Calculated properties

| crystal | symmetry | case | functional | remark | result |
|---|---|---|---|---|---|
| NiPdSi | P-62m | - | GGA-PBEsol | - | density of states within about 0.4 eV of the Fermi level 0.364 states/eV per atom; shear modulus (Hill average) 43.33 GPa; elastic constant C11 270.9 GPa; elastic constant C12 218.9 GPa; elastic constant C13 183.6 GPa; elastic constant C33 183.9 GPa |
| Ta2MoMn | P4/mmm | - | r²SCAN | - | density of states within about 0.4 eV of the Fermi level 0.594 states/eV per atom |
| Fe3Al5 | P4/mmm | neutral Fe vacancy (site 1 of 2), 32-atom cell | GGA-PBEsol | doubtful | density of states within about 0.4 eV of the Fermi level 0.803 states/eV per atom; net spin moment of the cell 1.355 μB; largest spin moment on one atom 0.183 μB |
| Ti2Pt2NiCuAl2 | P-4m2 | Ag_Ni center, 1 in 4 | r²SCAN | - | density of states within about 0.4 eV of the Fermi level 0.537 states/eV per atom |
| CaY2ZrAs4 | P2/m | neutral Ca-on-Zr antisite, 32-atom cell | r²SCAN | - | density of states within about 0.4 eV of the Fermi level 0.254 states/eV per atom |
| W2Ir9Pt | P4/mmm | neutral V_Ir center (site 4 of 4), 48-atom cell | r²SCAN | - | density of states within about 0.4 eV of the Fermi level 0.644 states/eV per atom |
| TiPtSe3Te | P3m1 | In_Pt center, 1 in 4 | rVV10 | - | density of states within about 0.4 eV of the Fermi level 0.573 states/eV per atom |
| TaCu3 | P4/mmm | - | HSE | - | density of states within about 0.4 eV of the Fermi level 0.484 states/eV per atom |
| cubic perovskite SrFeO3 | - | Ru_Sr center, 1 in 8 | r²SCAN | - | density of states within about 0.4 eV of the Fermi level 0.219 states/eV per atom; spin polarisation near the Fermi level 1.18 %; net spin moment of the cell 32.91 μB; largest spin moment on one atom 3.553 μB |
| TiWB2 | Pmc21 | neutral B interstitial, 32-atom cell | r²SCAN | - | density of states within about 0.4 eV of the Fermi level 0.216 states/eV per atom |
| Sc10In3Sb3 | P-62m | - | r2SCAN+SOC | - | density of states within about 0.4 eV of the Fermi level 0.728 states/eV per atom |
| WAl5 | P6322 | - | optB86b-vdW | - | density of states within about 0.4 eV of the Fermi level 0.191 states/eV per atom |
| TaWMo2Se8 | Cm | Nb_Mo center (site 1 of 2), 1 in 4 | LDA | doubtful: the cells may differ in a second way, such as a distortion that only some of them made, so their differences needn't come from the stated change | density of states within about 0.4 eV of the Fermi level 0.461 states/eV per atom |
| TiCuSn4 | P4/mcc | W_Ti center, 1 in 4 | GGA-PBEsol | - | density of states within about 0.4 eV of the Fermi level 0.566 states/eV per atom |
| TiAg2Al9 | P4/mmm | Zn substituting for Ag, 1 in 8 | HSE | - | density of states within about 0.4 eV of the Fermi level 0.332 states/eV per atom |
| Pd3Ni4Ge4 | Imm2 | Si_Ge center (9-fold site), 1 in 12 | HSE | - | density of states within about 0.4 eV of the Fermi level 0.271 states/eV per atom |
| PtAl8 | I4/mmm | - | r²SCAN | - | density of states within about 0.4 eV of the Fermi level 0.360 states/eV per atom |
| W5Mo5Ge6 | P1 | neutral W_Mo center (6-fold site), 32-atom cell | SOGGA | - | density of states within about 0.4 eV of the Fermi level 0.649 states/eV per atom |
| Ca3N | P63/mcm | neutral H_i center, 24-atom cell | HSEsol | - | density of states within about 0.4 eV of the Fermi level 0.366 states/eV per atom |
| UNCl | P4/nmm | C_N center, 1 in 8 | PBEsol+U+SOC | doubtful | density of states within about 0.4 eV of the Fermi level 0.071 states/eV per atom |
| TiV2Ag4 | I4mm | - | r²SCAN | - | density of states within about 0.4 eV of the Fermi level 0.708 states/eV per atom; spin polarisation near the Fermi level 13.12 %; largest spin moment on one atom 2.379 μB |
| MnFeAl2 | Cmcm | neutral V_Fe center, 32-atom cell | GGA-PBEsol | - | density of states within about 0.4 eV of the Fermi level 0.933 states/eV per atom; spin polarisation near the Fermi level -65.71 %; net spin moment of the cell 20.98 μB; largest spin moment on one atom 2.221 μB |
| FeCoAl2 | P4/mmm | under +2.25% of biaxial strain in the (001) plane | GGA-PBEsol | - | density of states within about 0.4 eV of the Fermi level 0.810 states/eV per atom; spin polarisation near the Fermi level -39.29 %; largest spin moment on one atom 0.595 μB |
| Ti2ZnN MAX phase | - | Sb_Zn center, 1 in 8 | SCAN+rVV10 | - | density of states within about 0.4 eV of the Fermi level 0.440 states/eV per atom |